{"formula": "Mo(110), with half a layer of O in threefold hollows (2×1)", "case": "Mo atom (in Cl3MoO; bonded to O and 3 Cl, and to 2 O of the surface) of reacted MoOCl4 (split into Cl3MoO (on Mo and O) and Cl (on Mo)), coverage 0.89 per nm²", "xc": "r2SCAN on r2SCAN+rVV10 geometries", "remark": "other products may be lower", "Bader charge of Mo (ground state) [e]": 2.17, "Bader charge of Mo (with the core hole, counting its charge) [e]": 1.82, "adsorbate's gain of Bader electrons with the core hole (which overstates the charge transfer)": 1.06}
{"formula": "2H-MoS2", "sg": "P63/mmc", "case": "N on S's site next to a vacancy of S, 2H polytype, at the measured lattice, charge +1, atom: Mo with 1 N at 1.93 Å and 4 S at 2.37 Å, 1.9 Å from the defect", "xc": "r2SCAN", "Bader charge of Mo (ground state) [e]": 1.39}